{"compound": "a shorted capacitor of polar (Pca21) Hf0.5Zr0.5O2 (001) between Mo(110) electrodes", "system": "8 cation planes thick, ordered alloy, bcc Mo strained to fit the film, abrupt single-domain model, polarization counted from cubic fluorite, polarized from bottom to top, with one added O atom in the bottom electrode, one per 79 Å², neutral cell, planes counted from the interface that the polarization points away from", "method": "r2SCAN+rVV10", "remark": "not checked against measurements", "average cation Bader charge in cation layer 1 [e]": 2.45, "average cation Bader charge in cation layer 2 [e]": 2.66, "average cation Bader charge in cation layer 3 [e]": 2.67, "average cation Bader charge in cation layer 4 [e]": 2.67, "average cation Bader charge in cation layer 5 [e]": 2.67, "average cation Bader charge in cation layer 6 [e]": 2.67}
{"compound": "orthorhombic (Pca2_1) ZrO2(001) ferroelectric capacitor with Ti-terminated TiN(111) electrodes at zero bias", "system": "8 cation planes thick, rock-salt TiN strained to fit the film, abrupt single-domain model, polarization counted from cubic fluorite, polarized from bottom to top, with one O moved from the film's outermost layer into the electrode at the bottom interface, one per 80 Å², neutral cell, planes counted from the interface that the polarization points away from", "method": "r2SCAN+rVV10", "remark": "not checked against measurements; an electrode reconstructed; the defect may be spread over several sites", "average cation Bader charge in cation layer 1 [e]": 2.19, "average cation Bader charge in cation layer 2 [e]": 2.62, "average cation Bader charge in cation layer 3 [e]": 2.68, "average cation Bader charge in cation layer 4 [e]": 2.68, "average cation Bader charge in cation layer 5 [e]": 2.68, "average cation Bader charge in cation layer 6 [e]": 2.67}
{"compound": "shorted FeCAP made of (001)-oriented Pca21 Hf0.5Zr0.5O2 and W(110) electrodes", "system": "8 cation planes thick, ordered alloy, bcc W strained to fit the film, single domain, polarization counted from cubic fluorite, with Sn in place of all the outermost cations at its top interface, polarized away from the top interface, planes counted from the interface that the polarization points away from", "method": "r2SCAN+rVV10", "remark": "not checked against measurements; an interface reacted", "average cation Bader charge in cation layer 1 [e]": 1.80, "average cation Bader charge in cation layer 2 [e]": 2.67, "average cation Bader charge in cation layer 3 [e]": 2.67, "average cation Bader charge in cation layer 4 [e]": 2.67, "average cation Bader charge in cation layer 5 [e]": 2.67, "average cation Bader charge in cation layer 6 [e]": 2.67}
{"compound": "RuAl(110)/FE-ZrO2(001) (Pca2_1)/RuAl(110) junction at zero bias (short circuit)", "system": "8 cation planes thick, CsCl-type RuAl strained to fit the film, abrupt single-domain model, polarization counted from cubic fluorite, polarized from bottom to top, with one O moved from the film's outermost layer into the electrode at the bottom interface, one per 80 Å², neutral cell, planes counted from the interface that the polarization points away from", "method": "r2SCAN+rVV10", "remark": "not checked against measurements", "average cation Bader charge in cation layer 1 [e]": 2.47, "average cation Bader charge in cation layer 2 [e]": 2.68, "average cation Bader charge in cation layer 3 [e]": 2.68, "average cation Bader charge in cation layer 4 [e]": 2.68, "average cation Bader charge in cation layer 5 [e]": 2.68, "average cation Bader charge in cation layer 6 [e]": 2.68}
{"compound": "zero-bias junction of w-Al0.67Sc0.33N(0001) with Ti-terminated TiN(111) on both sides", "system": "8 cation planes thick, ordered alloy with zigzag chains of the rarer cation, rock-salt TiN strained to fit the film, abrupt single-domain model, with Al in place of all the outermost cations at its top interface, polarized toward the top interface, planes counted from the interface that the polarization points away from", "method": "r2SCAN+rVV10", "remark": "not checked against measurements; the electrode is strained by up to 5.6%", "average cation Bader charge in cation layer 1 [e]": 2.15, "average cation Bader charge in cation layer 2 [e]": 2.23, "average cation Bader charge in cation layer 3 [e]": 2.23, "average cation Bader charge in cation layer 4 [e]": 2.23, "average cation Bader charge in cation layer 5 [e]": 2.22, "average cation Bader charge in cation layer 6 [e]": 2.22}
{"compound": "shorted FeCAP made of (001)-oriented Pca21 HfO2 and W(110) electrodes", "system": "8 cation planes thick, bcc W strained to fit the film, abrupt single-domain model, polarization counted from cubic fluorite, with 1/2 O added and 1/2 H added for each outermost cation at its top interface, polarized toward the top interface, planes counted from the interface that the polarization points away from", "method": "r2SCAN+rVV10", "remark": "not checked against measurements", "average cation Bader charge in cation layer 1 [e]": 2.44, "average cation Bader charge in cation layer 2 [e]": 2.65, "average cation Bader charge in cation layer 3 [e]": 2.65, "average cation Bader charge in cation layer 4 [e]": 2.66, "average cation Bader charge in cation layer 5 [e]": 2.66, "average cation Bader charge in cation layer 6 [e]": 2.66}
{"compound": "short-circuited Al/BaTiO3/Al heterostructure (tetragonal P4mm film, all layers (001)-oriented)", "system": "16 cation planes thick, ending in TiO2 below and BaO above, fcc Al strained to fit the film, started as one domain, polarized away from the top interface, planes counted from the interface that the polarization points away from", "method": "r2SCAN+rVV10", "remark": "not checked against measurements; an electrode reconstructed", "average cation Bader charge in cation layer 1 [e]": 1.48, "average cation Bader charge in cation layer 2 [e]": 2.22, "average cation Bader charge in cation layer 3 [e]": 1.56, "average cation Bader charge in cation layer 4 [e]": 2.26, "average cation Bader charge in cation layer 5 [e]": 1.56, "average cation Bader charge in cation layer 6 [e]": 2.27}
{"compound": "slab of Pca2_1 Hf0.5Zr0.5O2(111) in contact on both sides with the (111) surface of short-circuited iridium electrodes", "system": "6 cation planes thick, ordered alloy, fcc Ir strained to fit the film, abrupt single-domain model, polarization counted from cubic fluorite, with 1/2 O added for each outermost cation at its top interface, polarized away from the top interface, planes counted from the interface that the polarization points away from", "method": "r2SCAN+rVV10", "remark": "not checked against measurements", "average cation Bader charge in cation layer 1 [e]": 2.65, "average cation Bader charge in cation layer 2 [e]": 2.67, "average cation Bader charge in cation layer 3 [e]": 2.67, "average cation Bader charge in cation layer 4 [e]": 2.67, "average cation Bader charge in cation layer 5 [e]": 2.67, "average cation Bader charge in cation layer 6 [e]": 2.56}
{"compound": "a shorted capacitor of polar (Pca21) HfO2 (111) between Ru(0001) electrodes", "system": "6 cation planes thick, hcp Ru strained to fit the film, abrupt single-domain model, polarization counted from cubic fluorite, with 1/2 F added for each outermost cation at its top interface, polarized toward the top interface, planes counted from the interface that the polarization points away from", "method": "r2SCAN+rVV10", "remark": "not checked against measurements", "average cation Bader charge in cation layer 1 [e]": 2.57, "average cation Bader charge in cation layer 2 [e]": 2.66, "average cation Bader charge in cation layer 3 [e]": 2.66, "average cation Bader charge in cation layer 4 [e]": 2.66, "average cation Bader charge in cation layer 5 [e]": 2.66, "average cation Bader charge in cation layer 6 [e]": 2.62}
{"compound": "short-circuited MoSi2/o-HfO2/MoSi2 heterostructure (polar Pca2_1 phase, Si-terminated electrodes, all layers (001)-oriented)", "system": "8 cation planes thick, tetragonal MoSi2 strained to fit the film, abrupt single-domain model, polarization counted from cubic fluorite, polarized from bottom to top, with one O moved from the film's outermost layer into the electrode at the bottom interface, one per 52 Å², neutral cell, planes counted from the interface that the polarization points away from", "method": "r2SCAN+rVV10", "remark": "not checked against measurements", "average cation Bader charge in cation layer 1 [e]": 2.50, "average cation Bader charge in cation layer 2 [e]": 2.65, "average cation Bader charge in cation layer 3 [e]": 2.65, "average cation Bader charge in cation layer 4 [e]": 2.66, "average cation Bader charge in cation layer 5 [e]": 2.66, "average cation Bader charge in cation layer 6 [e]": 2.66}
{"compound": "shorted FeCAP made of (001)-oriented Pca21 HfO2 and Mo(110) electrodes", "system": "8 cation planes thick, bcc Mo strained to fit the film, abrupt single-domain model, polarization counted from cubic fluorite, with 1 O removed for each outermost cation at its top interface, polarized toward the top interface, planes counted from the interface that the polarization points away from", "method": "r2SCAN+rVV10", "remark": "not checked against measurements", "average cation Bader charge in cation layer 1 [e]": 2.42, "average cation Bader charge in cation layer 2 [e]": 2.66, "average cation Bader charge in cation layer 3 [e]": 2.66, "average cation Bader charge in cation layer 4 [e]": 2.66, "average cation Bader charge in cation layer 5 [e]": 2.66, "average cation Bader charge in cation layer 6 [e]": 2.65}
{"compound": "a shorted capacitor of wurtzite Al0.67Sc0.33N (0001) between Rh-ended RhAl(001) electrodes", "system": "8 cation planes thick, ordered alloy with zigzag chains of the rarer cation, CsCl-type RhAl strained to fit the film, abrupt single-domain model, polarized from bottom to top, with one N moved from the film's outermost layer into the electrode at the top interface, one per 83 Å², neutral cell, planes counted from the interface that the polarization points away from", "method": "r2SCAN+rVV10", "remark": "not checked against measurements; the electrode is strained by up to 5.3%", "average cation Bader charge in cation layer 1 [e]": 2.21, "average cation Bader charge in cation layer 2 [e]": 2.22, "average cation Bader charge in cation layer 3 [e]": 2.23, "average cation Bader charge in cation layer 4 [e]": 2.23, "average cation Bader charge in cation layer 5 [e]": 2.23, "average cation Bader charge in cation layer 6 [e]": 2.22}
{"compound": "a shorted capacitor of polar (Pca21) Hf0.5Zr0.5O2 (111) between Rh(111) electrodes", "system": "6 cation planes thick, ordered alloy, fcc Rh strained to fit the film, abrupt single-domain model, polarization counted from cubic fluorite, with 1/2 O added for each outermost cation at its top interface, polarized toward the top interface, planes counted from the interface that the polarization points away from", "method": "r2SCAN+rVV10", "remark": "not checked against measurements", "average cation Bader charge in cation layer 1 [e]": 2.60, "average cation Bader charge in cation layer 2 [e]": 2.67, "average cation Bader charge in cation layer 3 [e]": 2.67, "average cation Bader charge in cation layer 4 [e]": 2.67, "average cation Bader charge in cation layer 5 [e]": 2.67, "average cation Bader charge in cation layer 6 [e]": 2.62}
{"compound": "slab of Pca2_1 Hf0.5Zr0.5O2(111) in contact on both sides with the (111) surface of short-circuited platinum electrodes", "system": "6 cation planes thick, ordered alloy, fcc Pt strained to fit the film, abrupt single-domain model, polarization counted from cubic fluorite, with 1/2 O added for each outermost cation at its top interface, polarized away from the top interface, planes counted from the interface that the polarization points away from", "method": "r2SCAN+rVV10", "remark": "not checked against measurements; an electrode reconstructed", "average cation Bader charge in cation layer 1 [e]": 2.66, "average cation Bader charge in cation layer 2 [e]": 2.68, "average cation Bader charge in cation layer 3 [e]": 2.67, "average cation Bader charge in cation layer 4 [e]": 2.67, "average cation Bader charge in cation layer 5 [e]": 2.67, "average cation Bader charge in cation layer 6 [e]": 2.58}